Crystal  Symmetry  System  Method  γ_surf [J/m2]
Al₂DyLaO₆  Pmn2₁  (010) surface plane  r2SCAN  1.57
AlB₂  P6/mmm  (0001) surface plane  r2SCAN  1.04
FeMn₄Ge₃  P3̄1m  (112̄2) surface plane  r2SCAN  1.31
NaCl-type LaAs  -  (100) surface plane  r2SCAN  0.63
Sn₃PtCa₂₄O₃₂  Pm3̄m  (110) surface plane  r2SCAN  1.45
Mg2Cu3Si  P63/mmc  (10-11) surface  r2SCAN  1.51
Pb11In6SnTe12I6  Cm  (010) surface  r²SCAN+rVV10  0.45
RbAgZrTe2S  P21/m  (210) surface  r2SCAN  0.32